Computed values

[r²SCAN+rVV10] Hg6GeSe (#156): density = 10.63 g/cm³, energy above competing phases = 88 meV/atom, cohesive energy = 1.38 eV/atom, states at Fermi level = 0.21 per eV per atom
[DFT (r2SCAN)] Ca2P2Se6 (#14): density = 4.04 g/cm³, energy above competing phases = -83 meV/atom, cohesive energy = 3.67 eV/atom
[r²SCAN+rVV10] TiNF (#129): density = 3.99 g/cm³, energy above competing phases = 171 meV/atom, cohesive energy = 5.94 eV/atom, states at Fermi level = 0.03 per eV per atom
[optB88-vdW] Ta2ReSe6 (#8): density = 8.65 g/cm³, states at Fermi level = 0.51 per eV per atom